r²SCAN run on (100)-oriented Sr₂Si₅N₈ surface [Pmn2₁], outermost layer half a layer of Si₂N₄, subsurface Sr₂Si₃N₄ finished: surface energy γ = 1.93 J m-2
r2SCAN with HSE06 band edges run on CdAl₄As₄Se [R3m], As on the Se site, growth conditions giving the lowest defect formation energy (remark: further charges may be stable) finished: E_form (E_F at midgap) = 0.38 eV